compound	system	functional	remark	stable charge across the gap of 4H-SiC [e]
a C dangling bond (backed by three Si) with added OH near the interface of Al2O3 on 4H-SiC(0001)	1.1 Å into the 4H-SiC from interface 2, the C face, (000-1), of 4H-SiC against Al2O3	DFT-r2SCAN	one site in one model; shallow levels aren't counted; a lower structure may be missing; the passivant also bonds to other atoms; its depth differs with its charge	0.00
N on C's site near the interface of nitrided SiO2 on the polar faces of 4H-SiC	6.4 Å into the 4H-SiC from interface 1, the Si face, (0001), of 4H-SiC against nitrided SiO2	TASK	one site in one model; shallow levels aren't counted	1